First-principles data

We ran DFT-LDA on a neutral missing Sn atom (v_Sn) in SnSi7 (P3m1, #156) (32-atom supercell, Sn-rich conditions) (remark: doubtful: it includes the strain energy of another functional's geometry) and found that its formation energy is 2.3 eV.
When Li2AgIn (F-43m, #216) is calculated with WC, the DOS within ~0.2 eV of EF is 0.319 states/eV per atom and the mean Fermi speed is 10.37 10⁵ m/s.
When an Y-for-Mg substitution (Y_Mg) in MgZn2O3 (I-4m2, #119) (1 out of 5) is calculated with GGA-PBEsol, the unit-cell parameter a is 3.297 angstrom, the cell length c is 13.57 angstrom, the avg. dopant–NN distance (4 neighbors) is 2.134 angstrom and the relative change in volume per atom is 3.745 %.
When Zn3S2Se (Cm) is calculated with HSE06@PBE, the computed width of the largest electronic gap close to EF is 2.657 eV and the computed energy gap between occupied and unoccupied states is 2.657 eV.
We ran GGA-PBEsol on Cd substituting for Al in Cr2AlB2 (Cmmm) (under +1% of biaxial strain in the (100) plane (on the ordered crystal's own axes), 1 in 5) and found that its unit-cell parameter a is 2.916 angstrom, its lattice parameter b is 11.09 angstrom, its cell length c is 2.930 angstrom, its avg. dopant–NN distance (2 neighbors) is 2.344 angstrom and its relative change in volume per atom is 0.859 %.
When a (001) film of Sr2CuO4 (film thickness ~12 Å, plane indexed on the ordered lattice, Ba replacing the outermost Sr atoms) is calculated with HSE, the computed Eg is 0.0 eV.
We ran PBE+D3(BJ) on MoSeTe (P21/m, #11) and found that its ΔEf is -0.4 eV per atom.
When Si4GeC (Pm) is calculated with GFN1-xTB (tight binding), the DOS within ~0.4 eV of EF is 0.335 states/eV per atom.
When NaScZn4N4 (P2/m, #10) is calculated with GGA-PBEsol (remark: without LO-TO splitting), the highest optical phonon frequency at Γ is 585 cm^-1.
When HfZrO4 (Pc, #7) is calculated with PBE0@PBE, the computed min. direct gap is 7.029 eV.
We ran GGA-PBE on D03 Fe3Ni and found that its total magnetic moment per atom is 2.1 Bohr magnetons per atom.
We ran GGA-PBEsol on a (100)-oriented surface of MgCu2SnSe4 (C2/m, #12) (film thickness 12.6 Å) and found that its DOS within ~0.2 eV of EF is 0.396 states/eV per atom.